Crystal	Space group	Method	Remark	Heat of formation [eV/atom]
Zr2Zn	I4/mmm	optB86b-vdW	doubtful: it includes the strain energy of another functional's geometry	-0.18
Cs2Li2TiTe4	C222	HSE06	doubtful: it includes the strain energy of another functional's geometry	-1.15
Ag2InGaGeO6	C2	MACE-MPA-0+D3(BJ) (machine-learned potential)	-	-1.39
BaScAgSe3	Cmcm	GAM	-	-1.05
LaPt3Zn2	P6/mmm	HSE06	-	-0.98
AlSc2In	Pmmm	MS-B86bl	-	-0.46
Hf2SiGe3N8	C2/m	r²SCAN	doubtful	-0.63
Cd2Hg2Zn3Te7	R3m	SOGGA	-	-0.26
BeZn2S3	Imm2	PET-OMAD-S (machine-learned potential)	-	-0.91
TiVSi2C4	Pm	r2SCAN+rVV10	-	-0.13
Hf2TiN	P6_3/mmc	r²SCAN	-	-0.94
La6ZnGaIn4	I4/mmm	HSE06	-	-0.60